First-principles data

InGaS2 (space group R3m)
functional: DFT-r2SCAN
net magnetic moment μ: 0.00 Bohr magnetons per atom